Computed values

wurtzite GaN in P63mc, B on Ga's site next to interstitial Be, charge 0, C1 but nearly Cs symmetry, local vibrational mode: the 4th highest of 13; DFT-r2SCAN; fractional contribution to the mode's kinetic energy from the larger contributor of 2 nitrogen atoms 1.52 Å from the defect's boron 0.34; fractional contribution to the mode's kinetic energy from the smaller contributor of 2 nitrogen atoms 1.52 Å from the defect's boron 0.33; fraction of the mode's kinetic energy on one N atom 1.43 Å from the defect B atom 0.19; proportion of the vibrational mode's kinetic energy localised on the boron of the defect 0.07; proportion of the vibrational mode's kinetic energy localised on the beryllium of the defect 0.04